DFT results

Y2FeZnC [P4/mmm]
functional: HSE06
K0: 114 GPa

MgSnF6 [Fm-3m]
functional: LDA
K0: 91 GPa

LiCuGa2Se2S2 [C2]
functional: HSEsol
K0: 62 GPa

Ta2VMo2 [R-3m]
functional: PBEsol
K0: 231 GPa

Zn2CdHgSe4 [I-42m]
functional: PBEsol
K0: 58 GPa

Ag2Cu2TiTe4 [I-42m]
functional: PBEsol
K0: 54 GPa

Sr2AgGa [P4/mmm]
functional: MACE-MPA-0 (machine-learned potential)
K0: 26 GPa

Ba2SrIn [P4/mmm]
functional: PET-OMat-S (machine-learned potential)
K0: 14 GPa

Sr2Zn2OSe2F2 [I4/mmm]
functional: PBEsol
K0: 72 GPa

CaRh2GaSi [I4mm]
functional: PET-OMat-S (machine-learned potential)
K0: 99 GPa

Nb3Mo5 [Fmmm]
functional: PET-MAD-S 1.6 (machine-learned potential)
K0: 156 GPa

WIr2Ni [I4/mmm]
functional: SevenNet-0 (machine-learned potential)
K0: 286 GPa